First-principles data

Compound & Space group & Method & Result \\
\hline
Re3SnSbAs5 & Fmm2 & r2SCAN & ε$_{∞}$ 21.97 \\
monoclinic ordered NaGa$_{0.5}$Al$_{0.5}$SiO$_{4}$ & P2$_{1}$ & r2SCAN & ε$_{∞}$ 2.47; lowest zone-center optical phonon frequency 24 cm^-1; highest zone-centre phonon wavenumber with the longitudinal-optical (LO) correction 1104 cm^-1; average frequency of the IR-active modes 86 cm^-1 \\
cubic Ba$_{2}$PtTiO$_{6}$ & No. 225 & r2SCAN & ε$_{∞}$ 6.99; frequency of the lowest-lying optical mode 132 cm^-1; highest zone-centre phonon wavenumber with the longitudinal-optical (LO) correction 745 cm^-1; highest principal index of refraction 2.64; max. principal BEC of Ti 8.37 e \\
orthorhombic Be(N$_{3}$)Cl & No. 52 & r2SCAN & ε$_{∞}$ 2.50 \\